Simulation summary

formula & system & theory & remark & iridium-carbon distance in the activated complex (bond being broken) [angstrom] & ν_imag of the transition state (magnitude, slab frozen) [cm-1] & q_ads(TS), net Bader charge [e] & ZPE(TS) − ZPE(reactant state) [eV] \\
\hline
reaction IrCp(CO)2* → Ir(CO)2* + (Cp)* on Ir(211) precovered with 7.7 NH per nm² & simulation cell of 1.82 nm² in the surface plane & rev-vdW-DF2 & the barrier may be too high, as the path starts above the reactants' lowest state & 2.64 & 80 & -0.48 & -0.05 \\